Simulation summary

With HSE06-D3(BJ)//r2SCAN+rVV10, we obtain for the etch step *Ga + *OH + HF(g) + NH3(g) → *Ga-F + H2O(g) + NH3(g) (HF turning OH into H2O, with NH3 as the proton's relay) on (10-10)-oriented GaN with one Ga–OH bond per surface Ga and one N–H bond per surface N (simulation cell of 0.99 nm²) (remark: not checked against measurements; a higher saddle may lie on the way; the saddle covers only a later part of the step; the saddle covers only part of the step) an activation energy of the reverse reaction starting from the adsorbed products of 0.17 eV. With LC-ωPBE, we obtain for a Si3≡Si• dangling bond near the Si2N2O/Si(001) interface (1.0 Å into the Si from interface 2, total charge 0, reaction: Si• + H2O → Si-OH + H) (remark: one path at one site in one model; the bonds that change differ from those named; the released atom ends up bonded, not free; not checked against measurements) an Ea,rev of 1.59 eV. Calculations on the etch step (*N)2(*NH)Si(NH2) + HF(g) + HF(g) → (*N)2SiF(NH2)···*NH2 + HF(g) (HF adding across the Si-N back bond (to *NH), with a second HF as the proton's relay) on amorphous Si3N4 with 4.3 NH2 and 4.3 NH per nm² (at the Si that starts bonded to N at 1.71, N at 1.71, N at 1.81 and N at 1.85 Å, 1.16 nm² cell) with HSE06-D3(BJ)//r2SCAN+rVV10 (remark: r2SCAN+rVV10 missed its lab check on barriers; a higher saddle may lie on the way; its edge-sharing tetrahedra may be unusually reactive; one patch of a glass that a learned potential made; one site of one small amorphous model; other bonds change too; the saddle covers only a later part of the step; the saddle covers only part of the step; the surface is metastable, as it has a lower form) yield an activation energy of the reverse reaction starting from the adsorbed products of 2.49 eV. With hybrid DFT (HSE06), we obtain for a Si dangling bond (backed by two Si and one Ge, a centre of the Pb family) near the interface of SiO2 on Si0.75Ge0.25(001) with the in-plane lattice parameter of the Si0.75Ge0.25 fixed to that of Si (0.9 Å into the Si0.75Ge0.25 from interface 1, total charge 0, reaction: Si-F + H2O → Si-OH + HF) (remark: one path at one site in one model; not checked against measurements) an Ea,rev of 0.96 eV. Calculations on the etch step (*Si)SiBr3 → *SiBr + SiBr2(g) (SiBr2 leaving; once the site has reacted with 2 HBr) on (100) silicon with a 2×1 dimer reconstruction and every dimer atom singly H-terminated (simulation cell of 1.18 nm²) with RPBE//r2SCAN+rVV10 (remark: r2SCAN+rVV10 missed its lab check on barriers; may include the relief of strain in an etched pit; the saddle may be that of another motion) yield an activation energy of the reverse reaction starting from the adsorbed products of 0.57 eV. With DFT (r2SCAN), we obtain for a dangling bond of N3≡Ga• type near the SiO2 interface with both polar faces of Al0.25Ga0.75N (0.6 Å into the Al0.25Ga0.75N from interface 1, the metal face, (0001), of Al0.25Ga0.75N against SiO2, total charge 0, reaction: among the atoms of Ga• + H2O, a step that breaks Ga-O and O-H and forms Al-O, Ga-H, Ga-O and Ga-O) (remark: one path at one site in one model; a more direct path may be much lower; may include a change elsewhere in the stack; the products have a lower arrangement; not checked against measurements) an Ea,rev of 0.04 eV. With r2SCAN+rVV10, we obtain for the reaction SiH2Cl* → SiH2* + Cl* (further dissociation; following SiH2Cl2 → SiH2Cl* + Cl*; the grafted Si is bonded to three Ta of the surface) on pristine Ta(110) surface (A = 1.23 nm² per surface cell) (remark: not checked against measurements) an Ea,rev of 1.75 eV. With RPBE, we obtain for Ge_2Si≡Ge• near SiO2 on relaxed Si0.25Ge0.75(001) (0.5 Å into the Si0.25Ge0.75 from interface 2, total charge 0, reaction: Ge• + HCl → Ge-Cl + H) (remark: one path at one site in one model; the released atom ends up bonded, not free; more than one step, with one saddle converged; not checked against measurements) an Ea,rev of 0.98 eV.